Simulation summary

ruthenium aluminide (RuAl) (space group Pm-3m), randomly placed Ru vacancies, Ru-site fraction 6%, overall site fraction 2.8/100, no phonons, direction-averaged
functional: r2SCAN + Kubo-Greenwood on PBEsol geometries
remark: not checked against measurements
residual resistivity ρ_0: 18.6 μΩ-cm
residual resistivity per unit defect concentration: 6.6 μΩ cm per % of sites

rhodium aluminide (RhAl) (space group Pm-3m), randomly placed Cl atoms on Rh sites, Rh-site fraction 12%, overall site fraction 6.1/100, no phonons, direction-averaged
functional: PBEsol + Kubo-Greenwood
remark: not checked against measurements; many defects may have changed form on relaxing
residual resistivity ρ_0: 186 μΩ-cm
residual resistivity per unit defect concentration: 30 μΩ cm per % of sites

iridium (Ir) (space group Fm-3m), randomly placed interstitial B atoms, mean over directions with stationary atoms, 5.8 defects for every 100 sites of the host lattice
functional: r2SCAN + Kubo-Greenwood on PBEsol geometries
remark: not checked against measurements; spin-orbit coupling, which is left out, would probably raise it
residual resistivity ρ_0: 10.6 μΩ-cm
residual resistivity per unit defect concentration: 1.8 μΩ cm per % of sites

ruthenium (Ru) (space group P63/mmc), randomly placed Si atoms on Ru sites, mean over directions with stationary atoms, 12.0 defects for every 100 sites of the host lattice
functional: PBEsol + Kubo-Greenwood
remark: not checked against measurements
residual resistivity ρ_0: 73.3 μΩ-cm
residual resistivity per unit defect concentration: 6.1 μΩ cm per % of sites

rhodium (Rh) (space group Fm-3m), randomly placed interstitial N atoms, mean over directions with stationary atoms, 2.9 defects for every 100 sites of the host lattice
functional: LDA + Kubo-Greenwood on PBEsol geometries
remark: not checked against measurements
residual resistivity ρ_0: 7.0 μΩ-cm
residual resistivity per unit defect concentration: 2.4 μΩ cm per % of sites

PtSi (space group Pnma), randomly placed Si atoms on Pt sites, 3.0 per 100 lattice sites, or 6% of the Pt sites, atoms at rest, averaged over directions
functional: r2SCAN + Kubo-Greenwood on PBEsol geometries
remark: not checked against measurements; the perfect host distorts too; part may come from the host's own distortion; many defects may have changed form on relaxing
residual resistivity ρ_0: 96.9 μΩ-cm
residual resistivity per unit defect concentration: 32 μΩ cm per % of sites

IrAl (space group Pm-3m), randomly placed interstitial O atoms, 11.8 per 100 lattice sites, atoms at rest, averaged over directions
functional: PBEsol + Kubo-Greenwood
remark: not checked against measurements; spin-orbit coupling, which is left out, would probably raise it; a cell changed shape, which a film might not allow; not fully relaxed
residual resistivity ρ_0: 225 μΩ-cm
residual resistivity per unit defect concentration: 19 μΩ cm per % of sites

titanium disilicide (TiSi2) (space group Fddd), randomly placed Si atoms on Ti sites, Ti-site fraction 9%, overall site fraction 2.9/100, no phonons, direction-averaged
functional: PBEsol + Kubo-Greenwood
remark: not checked against measurements
residual resistivity ρ_0: 57.2 μΩ-cm
residual resistivity per unit defect concentration: 20 μΩ cm per % of sites

titanium (Ti) (space group P63/mmc), randomly placed Si atoms on Ti sites, mean over directions with stationary atoms, 3.1 defects for every 100 sites of the host lattice
functional: PBEsol + Kubo-Greenwood
remark: not checked against measurements
residual resistivity ρ_0: 67.3 μΩ-cm
residual resistivity per unit defect concentration: 22 μΩ cm per % of sites

iridium monosilicide (IrSi) (space group Pnma), randomly placed Ir vacancies, Ir-site fraction 24%, overall site fraction 12.0/100, no phonons, direction-averaged
functional: r2SCAN + Kubo-Greenwood on PBEsol geometries
remark: not checked against measurements; over 15% unsure, as the sampled cells differ; the true value may be far higher, owing to localization; part may come from the host's own distortion; a cell changed shape, which a film might not allow
residual resistivity ρ_0: 635 μΩ-cm
residual resistivity per unit defect concentration: 53 μΩ cm per % of sites

copper (Cu) (space group Fm-3m), randomly placed Cl atoms on Cu sites, mean over directions with stationary atoms, 2.9 defects for every 100 sites of the host lattice
functional: PBEsol + Kubo-Greenwood
remark: not checked against measurements
residual resistivity ρ_0: 20.5 μΩ-cm
residual resistivity per unit defect concentration: 7.1 μΩ cm per % of sites

NiSi (space group Pnma), randomly placed Si atoms on Ni sites, 3.1 per 100 lattice sites, or 6% of the Ni sites, atoms at rest, averaged over directions
functional: PBEsol + Kubo-Greenwood
remark: not checked against measurements; a cell changed shape, which a film might not allow
residual resistivity ρ_0: 43.0 μΩ-cm
residual resistivity per unit defect concentration: 14 μΩ cm per % of sites

trimolybdenum silicide (Mo3Si) (space group Pm-3n), randomly placed Mo atoms on Si sites, Si-site fraction 48%, overall site fraction 12.0/100, no phonons, direction-averaged
functional: PBEsol + Kubo-Greenwood
remark: not checked against measurements
residual resistivity ρ_0: 71.3 μΩ-cm
residual resistivity per unit defect concentration: 6.0 μΩ cm per % of sites

CaAl2 (space group Fd-3m), randomly placed Al vacancies, Al-site fraction 9%, overall site fraction 5.9/100, no phonons, direction-averaged
functional: r2SCAN + Kubo-Greenwood on PBEsol geometries
remark: not checked against measurements
residual resistivity ρ_0: 63.6 μΩ-cm
residual resistivity per unit defect concentration: 11 μΩ cm per % of sites

ZrAl (space group Cmcm), randomly placed Zr vacancies, 6.2 per 100 lattice sites, or 12% of the Zr sites, atoms at rest, averaged over directions
functional: r2SCAN + Kubo-Greenwood on PBEsol geometries
remark: not checked against measurements; many defects may have changed form on relaxing
residual resistivity ρ_0: 163 μΩ-cm
residual resistivity per unit defect concentration: 26 μΩ cm per % of sites

a-Co35Al65, static configuration from a melt quench
functional: r2SCAN + Kubo-Greenwood on PBEsol geometries
remark: this method missed its lab check on glasses; a learned potential made the glass
residual resistivity: 220 μΩ-cm

tantalum carbide (TaC) (space group Fm-3m), randomly placed F atoms on C sites, C-site fraction 6%, overall site fraction 2.9/100, no phonons, direction-averaged
functional: PBEsol + Kubo-Greenwood
remark: not checked against measurements
residual resistivity ρ_0: 52.2 μΩ-cm
residual resistivity per unit defect concentration: 18 μΩ cm per % of sites

rhodium silicide (RhSi) (space group Pnma), randomly placed Rh atoms on Si sites, Si-site fraction 6%, overall site fraction 3.0/100, no phonons, direction-averaged
functional: LDA + Kubo-Greenwood on PBEsol geometries
remark: not checked against measurements; the host has few or slow carriers, so it may be off severalfold; a cell changed shape, which a film might not allow
residual resistivity ρ_0: 220 μΩ-cm
residual resistivity per unit defect concentration: 73 μΩ cm per % of sites

titanium monosilicide (TiSi) (space group Pnma), randomly placed Ti atoms on Si sites, Si-site fraction 6%, overall site fraction 3.1/100, no phonons, direction-averaged
functional: LDA + Kubo-Greenwood on PBEsol geometries
remark: not checked against measurements; may be somewhat high, as the method gives the perfect crystal a resistivity too; the host has few or slow carriers, so it may be off severalfold; run without spin, though such a defect may be magnetic
residual resistivity ρ_0: 157 μΩ-cm
residual resistivity per unit defect concentration: 50 μΩ cm per % of sites

MoSi2 (space group I4/mmm), randomly placed Si atoms on Mo sites, 3.2 per 100 lattice sites, or 10% of the Mo sites, atoms at rest, averaged over directions
functional: r2SCAN + Kubo-Greenwood on PBEsol geometries
remark: not checked against measurements; the true value may be far higher, owing to localization; the host has few or slow carriers, so it may be off severalfold
residual resistivity ρ_0: 320 μΩ-cm
residual resistivity per unit defect concentration: 100 μΩ cm per % of sites

dimolybdenum nitride (Mo2N) (space group I41/amd), randomly placed Si atoms on Mo sites, Mo-site fraction 5%, overall site fraction 3.1/100, no phonons, direction-averaged
functional: LDA + Kubo-Greenwood on PBEsol geometries
remark: not checked against measurements; the perfect host distorts too; even the perfect host changes shape in PBEsol, so it may not keep this structure
residual resistivity ρ_0: 77.9 μΩ-cm
residual resistivity per unit defect concentration: 25 μΩ cm per % of sites

NiAl3 (space group Pnma), randomly placed Ni atoms on Al sites, Al-site fraction 8%, overall site fraction 6.2/100, no phonons, direction-averaged
functional: LDA + Kubo-Greenwood on PBEsol geometries
remark: not checked against measurements; the lattice partly rebuilt itself on relaxing; a cell changed shape, which a film might not allow
residual resistivity ρ_0: 58.1 μΩ-cm
residual resistivity per unit defect concentration: 9.3 μΩ cm per % of sites

a-W60N15O25, static configuration from a melt quench
functional: LDA + Kubo-Greenwood on PBEsol geometries
remark: the same calculation in r2SCAN missed its lab check on glasses; its elements have begun to separate, so it may depend on the cell's size; a learned potential made the glass
residual resistivity: 256 μΩ-cm

TaSi2 (space group P6222), randomly placed Si vacancies, 5.8 per 100 lattice sites, or 9% of the Si sites, atoms at rest, averaged over directions
functional: PBEsol + Kubo-Greenwood
remark: not checked against measurements
residual resistivity ρ_0: 164 μΩ-cm
residual resistivity per unit defect concentration: 28 μΩ cm per % of sites

scandium trialuminide (Al3Sc) (space group Pm-3m), randomly placed Al vacancies, Al-site fraction 16%, overall site fraction 12.0/100, no phonons, direction-averaged
functional: LDA + Kubo-Greenwood on PBEsol geometries
remark: not checked against measurements
residual resistivity ρ_0: 115 μΩ-cm
residual resistivity per unit defect concentration: 9.6 μΩ cm per % of sites

nickel monoaluminide (NiAl) (space group Pm-3m), antisite disorder, direction-averaged, atomic motion neglected, long-range order 0.75, ordered limit 1, random limit 0
functional: PBEsol + Kubo-Greenwood
remark: not checked against measurements
residual resistivity ρ_0: 36.3 μΩ-cm

HfN (space group Fm-3m), randomly placed Al atoms on Hf sites, 12.0 per 100 lattice sites, or 24% of the Hf sites, atoms at rest, averaged over directions
functional: r2SCAN + Kubo-Greenwood on PBEsol geometries
remark: not checked against measurements
residual resistivity ρ_0: 76.2 μΩ-cm
residual resistivity per unit defect concentration: 6.3 μΩ cm per % of sites

CuAl (space group C2/m), randomly placed Al atoms on Cu sites, 12.0 per 100 lattice sites, or 24% of the Cu sites, atoms at rest, averaged over directions
functional: PBEsol + Kubo-Greenwood
remark: not checked against measurements
residual resistivity ρ_0: 42.5 μΩ-cm
residual resistivity per unit defect concentration: 3.5 μΩ cm per % of sites

Al3Pt2 (space group P-3m1), antisite disorder, direction-averaged, atomic motion neglected, long-range order 0.75, ordered limit 1, random limit 0
functional: PBEsol + Kubo-Greenwood
remark: not checked against measurements; spin-orbit coupling, which is left out, would probably raise it
residual resistivity ρ_0: 111 μΩ-cm

palladium monosilicide (PdSi) (space group Pnma), randomly placed Pd atoms on Si sites, Si-site fraction 12%, overall site fraction 6.2/100, no phonons, direction-averaged
functional: r2SCAN + Kubo-Greenwood on PBEsol geometries
remark: not checked against measurements; a cell changed shape, which a film might not allow
residual resistivity ρ_0: 97.9 μΩ-cm
residual resistivity per unit defect concentration: 16 μΩ cm per % of sites

CoSi2 (space group Fm-3m), randomly placed interstitial H atoms, 5.8 per 100 lattice sites, atoms at rest, averaged over directions
functional: PBEsol + Kubo-Greenwood
remark: not checked against measurements; the extrapolation to zero broadening is over 20% unsure
residual resistivity ρ_0: 7.5 μΩ-cm
residual resistivity per unit defect concentration: 1.3 μΩ cm per % of sites

cobalt (Co) (space group P63/mmc), randomly placed P atoms on Co sites, c = 6.2/100 per lattice site, FM starting guess, static ions, averaged over current directions, 1/ρ = 1/ρ_↑ + 1/ρ_↓
functional: PBEsol + Kubo-Greenwood
remark: not checked against measurements; spin mixing could raise it; functionals differ widely on it
residual resistivity ρ_0: 44.9 μΩ-cm
residual resistivity per unit defect concentration: 7.2 μΩ cm per % of sites